An In atom (with a share of the trapped electrons; neighbours O at 2.11, 2.12, 2.26 and 2.41 Å; nearest metal Ga at 2.64 Å; 4.52 Å from the defect) at interstitial H (charge -1; as a hydroxyl; nearest metals Ga at 2.4 Å, Zn at 2.6 Å, In at 2.8 Å, Ga at 3.1 Å and Zn at 3.3 Å) in non-crystalline InGaZnO4 was studied in LAK on r2SCAN geometries (remark: such values missed their lab check, which had only other elements; a learned potential made the glass; metals trap two of the electrons, and in HSE06 such forms are almost never as stable as charge +1; includes a lasting rearrangement of the glass), where its ¹¹⁵In quadrupolar coupling constant C_Q equals -309 MHz and its EFG tensor asymmetry equals 0.64.